With HSE06 hybrid DFT, we obtain for Ru₅Mg₂B₄ (Pbam, orthorhombic) (r2SCAN structure, axes c < a < b) a product of bulk resistivity and electron mean free path for current along a, with constant mean free path of 34.6 ×10⁻¹⁶ Ω m², a ρ₀λ product along b (constant mean free path approximation) of 20.6 ×10⁻¹⁶ Ω m², a (ρ₀λ)_c, constant mean free path of 18.0 ×10⁻¹⁶ Ω m² and a resistivity × mean free path (constant MFP, based on direction-averaged conductivity) of 22.5 ×10⁻¹⁶ Ω m². With PBEsol + SOC + Landauer transport, we obtain for the bcc Mo(110) / 7.1 N atoms per nm² / bcc W(110) junction (listed from the bottom up, strained by up to 0.3%, close-packed rows parallel) (remark: the same calculation in r2SCAN missed its lab check on sharp joins of pure metals; an idealized interface) a RA product of 1.11 fΩ m², an average reflection probability R for electrons incident from the lower Mo side of 61.1 %, a 1 − T̄ for electrons incident from the upper W (T̄ = mean transmission probability) of 39.5 % and an area-normalised Landauer conductance, G/A of 0.4552 ×10¹⁵ S/m². With rev-vdW-DF2//r²SCAN+rVV10, we obtain for the initially bare amorphous HfO₂ surface at an adsorbed HBr coverage of 2.5 nm⁻² (1.20 nm² cell) (remark: a rebuilt layer, which a real surface needn't reach; one patch of a glass that a learned potential made) a shift of the vacuum level from the unmodified surface, relative to the potential deep in the slab of 0.03 eV. With r²SCAN+rVV10, we obtain for SrSnO₃ perovskite ((001) film at +2% biaxial strain, space group Pnma) (remark: not checked against measurements) an effective CN of Sn atoms of 6, a largest Sn displacement magnitude u_max from ideal positions of 0.00 angstrom and a largest O displacement magnitude u_max from ideal positions of 0.44 angstrom. Calculations on the electron-induced heterolytic cleavage SiH₂ClBr → SiH₂Br⁺ + Cl⁻ in the gas phase with ωB97M-V//ωB97X-D3(BJ) (remark: not checked against measurements) yield a minimum energy thermochemically required for the reaction at 0 K of 8.82 eV. Calculations on the reaction Li* + F* + 2 NH3(g) → Li vacancy + LiF(NH3)2(g) at a top Li atom (originally bonded to 5 F) on LiF(100) surface (1.18 nm² cell) with RPBE//r²SCAN+rVV10 (remark: not checked against measurements) yield an overall reaction energy per atom removed of 1.88 eV. With ωB97M-V//ωB97X-D3(BJ), we obtain for the gas-phase dissociation GeMe3(CH2Ph)⁺ → GeMe3⁺ + CH2Ph (remark: not checked against measurements) a dissociation energy D_0 of 1.46 eV. Calculations on N on Si's site next to a vacancy of Si in diamond cubic Si (Fd-3m) (net spin 1 μB at charge 0 and 0 μB at charge -1) with HISS (remark: the spin is unsure; such values missed their lab check) yield a photoluminescence linewidth at 0 K for recombination of a valence-band hole with the defect in charge state -1 of 0.11 eV. Calculations on a hydrogen interstitial defect in low quartz (silicon dioxide) (charge 0, spin 1/2, about C2 symmetry, nucleus: Si with 4 O at 1.61 Å, 3.62 Å from the atom with the most spin, mean of 2 alike) with PBEsol on HSE06 geometries (remark: this charge is never the stable one; the isotropic part lacks core polarization) yield a ²⁹Si isotropic hf coupling (A_xx + A_yy + A_zz)/3 of -3.93 MHz and an axial component b of the ²⁹Si hyperfine tensor (A∥ = a + 2b) of -0.47 MHz. Calculations on an In atom (bonded to 5 O; 3.22 Å from the defect) at an O vacancy holding one H (charge -1; as H on metal; the missing O was bonded to 1 Ga and 3 Zn; nearest metals Zn at 2.0 Å, Ga at 2.2 Å, Zn at 2.5 Å, Zn at 2.5 Å and Zn at 2.7 Å) in low-density a-InGaZnO₄ model with ρ = 5.53 g·cm⁻³ with HSE06 on r²SCAN geometries (remark: such values missed their lab check, which had only other elements; a learned potential made the glass; it may ionize in a larger cell; metals trap two of the electrons, and in HSE06 such forms are almost never as stable as charge +1) yield a quadrupole coupling constant C_Q of ¹¹⁵In of -228 MHz. With r2SCAN meta-GGA, we obtain for the coherent (111) twin boundary in scandium trialuminide (Pm-3m, cubic) (under 3% tensile strain along the plane's normal, counting the work against that constant stress) (remark: rough) an expansion normal to the fault plane of -0.04 angstrom. With one-shot HSE06 on r²SCAN+rVV10 orbitals and geometries, we obtain for a free-standing rock-salt (Fm-3m) MgO(100) slab with 6 cation layers (bare) (remark: not checked against measurements) a surface energy σ (mean of both faces) of 0.98 J/m² and an energy relative to the bulk rock salt (Fm-3m) phase of 178.7 meV per cation. Calculations on oxygen vacancy near the a-SiO₂/a-InGaZnO₄ interface (3.1 Å into the amorphous InGaZnO4 from interface 2, at a site bonded to 1 Ga + 1 In + 1 Zn) with HSE06 hybrid DFT (remark: one site in one model; the glass itself may hold the carrier; not converged with the cell's size; a lower structure may be missing; this method missed its lab check; includes rebonding) yield a 1D configuration coordinate offset ΔQ, charge states +2/0 of 12.7 amu^½ Å. Calculations on the V_Ti–Br complex in titanium disilicide (Fddd, orthorhombic) (Br next to 4 Ti and 10 Si, one Si atom moved from its own site to a site of Ti) with PBEsol on rescaled r²SCAN geometries (remark: not checked against measurements) yield an interstitial Br–vacancy binding energy without zero-point correction (positive = attractive) of 2.93 eV and a Br–vacancy binding energy (relative to interstitial Br, positive for attraction, with r2SCAN ZPE correction) of 2.93 eV. Calculations on Ga substituting for one Al atom at a depth of 1.1 Å in Al-terminated Al₃Ta(110) with RPBE on rescaled rev-vdW-DF2 geometries (remark: the same calculation in rev-vdW-DF2 missed its lab check on pure metals) yield an E_subst for Ga replacing Al, with μ(Ga) = E(GaH₃, gas) − (3/2)E(H₂, gas) and μ(Al) = E(solid Al) per atom of -1.09 eV and a segregation energy E_seg with respect to the same type of site at a depth of 4.0 Å (negative if this site is favoured) of -0.03 eV. With r2SCAN meta-GGA, we obtain for interstitial F at the Σ3 (111)[1-10] symmetric tilt grain boundary in CsCl-type RuAl (1.62 solute atoms per nm²) a nearest-neighbour F–Al spacing (minimum) of 1.99 angstrom, a q_Bader(F solute) of -0.97 e and a solute-induced expansion normal to the boundary (relative to the clean boundary) of 0.03 angstrom. With ωB97M-V/SMD//B3LYP-D4, we obtain for Si–N bond cleavage in Si(NH₂)₃-NHBH₂ (a cluster model of SiBN) by H₃PO₄ in aqueous solution (3 further explicit waters, etchant at 1 mol/L, associative path) (remark: this method missed its lab check) an electronic energy of the pre-reaction complex with respect to the separated reactants of -77.1 kJ/mol, an electronic energy of the first transition structure (Si–O formation accompanied by H transfer) measured from the reactants at infinite separation of -55.5 kJ/mol, an electronic energy of formation of the first intermediate (adduct) from the isolated reactants of -163.1 kJ/mol, an electronic energy of the second saddle point (H transfer) relative to the separated-reactant asymptote of -52.5 kJ/mol, an electronic energy of the second intermediate (adduct) relative to the isolated reactants of -66.3 kJ/mol and a third-step (Si–N bond scission) transition-state electronic energy relative to the reactants at infinite separation of -60.4 kJ/mol. Calculations on one CO molecule in hydrogenated amorphous silicon carbonitride (SiCN:H) with 21% H (modelled as Si46N32C26H28) (at one cell's lowest site, centred 2.16 Å from the nearest atom of the undisturbed glass, closest contact O to H 2.48 Å) with r²SCAN on r²SCAN+rVV10 geometries (remark: not checked against measurements; the glass is a bond-switching model; bonds of the glass change; for the intact gas, which may also react with the glass; counted from a lower form of the glass) yield a ΔE_sol (free gas → dissolved state, negative if exothermic) of -0.10 eV. Calculations on gaseous ZnEt2(AsH3)⁺ (doublet, cation of: (arsine)diethylzinc) with ωB97X-D3(BJ) yield a Hirshfeld partial charge on zinc of 0.48 e, a least positive Hirshfeld charge on one ethyl ligand of -0.07 e, a most positive Hirshfeld charge on one ethyl ligand of 0.19 e, a Hirshfeld charge on the arsine ligand of 0.41 e, a Hirshfeld spin density on Zn of 0.12 and a lowest Hirshfeld spin population on one ethyl ligand of 0.15. Calculations on germanium substituting for selenium in a free-standing black-phosphorus-like puckered GeSe monolayer with rev-vdW-DF2 (remark: the same atoms are lower as another defect; not checked against measurements) yield a formation energy when neutral (from diamond-structure Ge and solid Se) of 2.08 eV, an E_form of the neutral defect, Ge-rich of 1.79 eV and an E_form of the neutral defect, Se-rich of 2.37 eV. With scalar-relativistic CCSD(T), we obtain for an isolated system of one neutral hydrogen atom and one neutral cobalt atom (lowest electronic state found, head-on collision, by centre-of-mass energy) (remark: not checked against measurements) a minimum approach distance at an energy of 3000 eV of 0.0766 angstrom. Calculations on an inhibitor layer of (dimethylamino)trimethylsilane (bound by SiMe3(NMe2) + H* → SiC3H9* + C2H7N) on amorphous Al₂O₃ with 7.2 OH/nm² (1.11 nm² cell) with rev-vdW-DF2//r²SCAN+rVV10 (remark: r2SCAN+rVV10 missed its lab check on layers' densities and losses; one patch of a glass that a learned potential made; the slab has a lower form) yield a full-layer coverage, until sites run out or further molecules gain over 0.5 eV less than the first of 2.7 molecules per nm². Calculations on the recoil ejection of W from the surface of (110)-oriented tungsten with 14.2 × 10¹⁴ hydrogen atoms/cm² added to its bare surface (kick along the outward normal to the W atom, which has 10 W-W and 3 W-H bonds to the surface and lies 1.10 Å below the highest atom, 0.85 nm² cell at 0 K) with r²SCAN+rVV10 on r²SCAN geometries (remark: the same calculation in r2SCAN missed its lab check on differences between elements' cohesive energies; the free atom's calculated spin isn't the real one's) yield an unrelaxed removal energy of neutral W (all atoms fixed) of 10.40 eV. With ωB97M-V//ωB97X-D3(BJ), we obtain for gaseous GeF3Br (name: bromotrifluorogermane) (remark: not checked against measurements) an adiabatic ionisation energy of 11.67 eV, a vertical electron affinity of 0.43 eV, an adiabatic electron affinity of 1.90 eV and a vertical detachment energy of the anion of 3.73 eV. With ωB97X-D3(BJ), we obtain for gaseous TiCpBr3⁺ (doublet, cation of: tribromo(cyclopentadienyl)titanium) a shortest center-to-ligand Ti-C distance of 2.289 angstrom, a longest centre–ligand distance r_max(Ti–C) of 2.312 angstrom, a shortest center-to-ligand Ti-Br distance of 2.288 angstrom, a longest centre–ligand distance r_max(Ti–Br) of 2.429 angstrom, a minimum Br-Ti-Br angle of 72 deg and a largest Br–Ti–Br bond angle of 109 deg. With ωB97M-V/SMD//B3LYP-D4, we obtain for the aqueous cleavage of the Si-H bond of Si(SiH3)3-H (a cluster model of silicon) by water (helped by ethylenediamine) (3 further explicit waters, etchant at 1 mol/L, associative path) (remark: this method missed its lab check) an electronic energy of the pre-reaction complex with respect to the separated reactants of -27.7 kJ/mol, an electronic energy of the Si–O bond-forming first transition state with respect to the separated reactants of 16.1 kJ/mol, an electronic energy of the intermediate (IM, adduct) relative to the separated-reactant asymptote of -0.7 kJ/mol, an E_el(TS2, Si–H breaking and H transfer) − E_el(separated reactants) of 42.5 kJ/mol and an electronic energy of the product complex relative to the isolated reactants of -56.4 kJ/mol. Calculations on the elementary step CH₂CHCH(CH₂)O* + * → CH₂CH(O)CHCH* + H* on Ir(111) with rev-vdW-DF2 yield a r(C···H) of the scissile bond in the transition structure of 1.53 angstrom, a ν‡ (magnitude of the imaginary frequency, fixed slab) of 774 1/cm, a Q_ads^TS (Bader, net) of -0.63 e and a zero-point energy contribution to the forward activation barrier of -0.15 eV. Calculations on gaseous Nb(O)H2 (name: dihydridooxoniobium) with PBE0-D3(BJ)//ωB97X-D3(BJ) (remark: not checked against measurements) yield an IE_v of 8.44 eV, a vertical electron affinity of 0.97 eV, an adiabatic electron affinity of 1.50 eV and a vertical detachment energy of the anion of 1.96 eV. With transition-state theory on optB88-vdW//r²SCAN+rVV10, we obtain for the reaction MoCl5 → MoCl4* + Cl* at a full inhibitor layer of 2,2,6,6-tetramethyl-3,5-heptanedione (enol) (bound by Hthd → C11H19O2* + ½ H2; 1.3 per nm²) on bare Mo(110) slab (1.54 nm² cell, gas at 10 Pa) (remark: not checked against measurements; an upper limit; with estimated vibrations) a log10 of the reaction probability at 400 °C of 0.0. With transition-state theory on ωB97M-V//PBE0-D3(BJ), we obtain for the gas-phase reaction SiMe3(OtBu) → SiMe3(OH) + Me2C=CH2 (remark: not checked against measurements) a lg(k∞/s⁻¹) at T = 200 °C of -12.7, a lg(k∞/s⁻¹) at T = 300 °C of -8.0 and a lg(k∞/s⁻¹) at T = 400 °C of -4.7. Calculations on a nickel interstitial defect in α-aluminium fluoride (with the pure elements as reservoirs) with HSE06 hybrid DFT (remark: a lower state may be missing; a hybrid suits this metal reservoir poorly; not checked against measurements) yield an energy of defect formation with the Fermi level at the gap centre of 2.20 eV, a preferred defect charge q with the electron chemical potential at mid-gap of 1 e, a ΔE_f(q = +2) with the Fermi energy at the VBM of -7.98 eV, a ΔE_f(q = +1) with the Fermi energy at the VBM of -3.07 eV, a ΔE_f(q = -1) with the Fermi energy at the VBM of 14.84 eV and a ΔE_f(q = -2) with the Fermi energy at the VBM of 24.52 eV. With HSE06 hybrid DFT, we obtain for a lithium interstitial defect in aluminum nitride (charge +1) a Li–N interatomic distance (3 closest N neighbours) of 1.92 angstrom, a radial force constant k_r between Li and each of its 3 nearest N neighbours of 2.7 eV/Å², a Li–Al interatomic distance (3 closest Al neighbours) of 2.23 angstrom, a radial force constant k_r between Li and each of its 3 nearest Al neighbours of 5.5 eV/Å², a lithium–aluminum separation for the 4th to 6th closest neighbouring aluminum atoms of 2.35 angstrom and a bond-stretching force constant k between Li and its 4th through 6th closest Al atoms of 4.1 eV/Å².